Calculated properties

r²SCAN predicts that Sr2ZnGa7 (space group P-4m2) has a B0 of 58 GPa.

r²SCAN predicts that La5Ni2Al3 (space group Cmcm, orthorhombic) has a volume per atom of 25.7 Å³ per atom.

r²SCAN predicts that Ca2MgPd4Si3 (space group P-4m2) has a Vzz(Ca) of 1.11 ×10²¹ V/m², an asymmetry parameter η of the Ca EFG tensor of 0.03, an abs(CQ) for Ca of 1.10 MHz, a highest Ca NQR frequency of 0.235 MHz, a Vzz(Mg) of 0.70 ×10²¹ V/m² and an asymmetry parameter η of the Mg EFG tensor of 0.00.

r²SCAN gives Ba5Pt2O9(O2) (space group C2/c) a net magnetization of 0.00 μB per atom.

r2SCAN+rVV10 gives CsAg2ReBr8 (space group P-1) a Cs 5p electron count per atom (filled states) of 6.0, an occupied Cs 5p band center relative to the Fermi level of -7.32 eV, an Ag 4d electron count per atom (filled states) of 9.8, an occupied Ag 4d band center relative to the Fermi level of -2.77 eV, a Re 5d electron count per atom (filled states) of 5.2 and an occupied Re 5d band center relative to the Fermi level of -3.11 eV.

r2SCAN+U+rVV10 shifted to the HSE06 gap predicts that KMoH2Cl8 (space group P-1, triclinic) has a refractive index at 589 nm approximately along c* of 2.00, a real part of the refractive index at 589 nm with the electric field 36° off the b axis of 2.39 and a n(589 nm) at 36° from the a axis of 2.57.

r2SCAN+U gives CsGdMnO3 (space group Cmcm) an energy above the convex hull of 54 meV atom⁻¹ and a crystal density of 5.60 g/cm^3.

r2SCAN+rVV10 gives K3Er2YSe6 (space group C2/m, monoclinic) (remark: 4f levels left out) an energy above the convex hull of 0.0 meV atom⁻¹ and a crystal density of 5.00 g/cm^3.

r2SCAN+U predicts that MgMn2(BO3)2 (space group R-3, rhombohedral) has an electron effective mass in the ab plane of 0.51 m_0 and an electron effective mass me* along the c direction of 0.53 m_0.

r²SCAN gives Ca5Au2In (space group I4/mcm, tetragonal) a modulus of rigidity (G) of 17.0 GPa, an elastic modulus (E) of 44.4 GPa, a Poisson's coefficient ν of 0.30, a crystal density of 5.01 g/cm^3, a B of 37.2 GPa and an elastic anisotropy index Aᵁ of 0.51.

HSE predicts that SnV5(PO4)6 (space group P1, triclinic) has a calculated smallest direct gap of 0.18 eV.

r²SCAN gives Ir2SnSb (space group Pmc21, orthorhombic) a volume per atom of 19.0 Å³ per atom.